compound	space group	system	theory	remark	result	experiment
tetragonal LaNiSb$_2$	P4/nmm	-	r2SCAN+rVV10	-	volume per atom 24.3 Å³ per atom	-
cavoite (CaV$_3$O$_7$)	-	-	r2SCAN+U	-	heat of formation -2.72 eV per atom	-
tetragonal Nb$_3$B$_2$(201) surface	P4/mbm	-	DFT-r2SCAN	-	E$_{surf}$ 2.94 J/m²	-
orthorhombic CeHf$_2$N$_4$	Cmcm	-	r2SCAN+rVV10	-	density 10.27 g cm⁻³; energy relative to competing phases 2 meV atom⁻¹; E$_{coh}$ 7.17 eV per atom; DOS at E$_F$ 0.02 per eV per atom	-
delta′-niobium mononitride	P6$_3$/mmc	O$_\text{i}$ defect	DFT-PBEsol	-	binding energy E$_b$ of one inserted O atom -1.13 eV; excess volume of the cell with one added O atom over the pristine cell 10.3 Å^3; ΔM$_{tot}$ of the cell on adding one O atom 0.00 μB	-
triclinic Sr$_3$Ge$_2$B$_6$O$_{16}$	P-1	-	a search for surface states (r2SCAN)	-	theoretical intrusion of empty surface bands into the bulk gap 0.00 eV; theoretical energy by which filled surface states extend into the bandgap 0.49 eV; theoretical total extent of surface states into the band gap 0.49 eV	-
rhombohedral Y$_3$MnCo$_8$	R3m	-	DFT-r2SCAN	-	elongation of the equilibrium morphology 1; Wulff shape flatness 1.07; area fraction of the dominant facet family in the Wulff shape 21 %; area-averaged γ of the equilibrium crystal shape (ECS) 1.636 J/m²; E$_{form}$ (5 nm NP) 0.089 eV per atom; particle sphericity from the Wulff construction 0.96	-
MgAl2O4 spinel	Fd-3m	-	r2SCAN+rVV10	with most of the surface rearranged	elongation of the equilibrium morphology 1; Wulff shape flatness 1; area-averaged γ of the equilibrium crystal shape (ECS) 1.673 J/m²; E$_{form}$ (5 nm NP) -3.166 eV per atom	mean surface energy 1.8 J/m² (spinel, surface enthalpy, derived indirectly, oxide melt solution calorimetry)